First-principles data

| Formula | System | Method | Perpendicular height of chlorine measured from the outermost atoms of the clean surface [angstrom] | Cl–Co NN distance [angstrom] | Cl–Al NN distance [angstrom] | Cl Bader charge [e] |
|---|---|---|---|---|---|---|
| Cl adsorbed on Al/Co-terminated CoAl(110) | 1.5 Cl atoms/nm², most stable site | rev-vdW-DF2 | 1.69 | 2.34 | 2.40 | -0.65 |